Ga5AlP4As2 (P3m1, No. 156), +2% uniaxial strain along [11-20] / HSE06 hybrid DFT / average transverse strain: -0.416 %
Mg5Se2Te3 (I-4m2, No. 119), +0.8% uniaxial strain along [001] / r2SCAN meta-GGA / average transverse strain: -0.316 %
GeSb2Se4 (R-3m, No. 166), -0.75% uniaxial strain along [0001] / r2SCAN+rVV10 / average transverse strain: 0.137 %
In2P2S2Te5Se (P1, No. 1), +1% uniaxial strain along [010] / r2SCAN meta-GGA / average transverse strain: -0.326 %
In3P2As (P-3m1, No. 164), +0.5% uniaxial strain along [0001] / r2SCAN meta-GGA / average transverse strain: -0.154 %
LiHgBiF6 (lithium mercury bismuth fluoride) (P3, No. 143), -0.5% uniaxial strain along [0001] / r2SCAN meta-GGA / average transverse strain: 0.210 %
HgHfCl6 (mercury hafnium chloride) (R-3, No. 148), +4.5% uniaxial strain along [0001] / r2SCAN meta-GGA / average transverse strain: -1.424 %
hexagonal diamond Si, +0.5% uniaxial strain along [0001] / r2SCAN meta-GGA / average transverse strain: -0.068 %
MgHg6Te7 (magnesium mercury telluride) (R3m, No. 160), +1.6% uniaxial strain along [0001] / r2SCAN meta-GGA / average transverse strain: -0.434 %
IrSb (iridium antimonide) (P6_3/mmc, No. 194), +2.4% uniaxial strain along [1-100] / DFT (PBEsol) / average transverse strain: -0.897 %
Pb5S2Se2Te (R3m), +1% uniaxial strain along [0001] / HSE06 hybrid DFT / average transverse strain: -0.323 %
Zn2STe (P3m1, No. 156), +3% uniaxial strain along [0001] / r2SCAN meta-GGA / average transverse strain: -0.654 %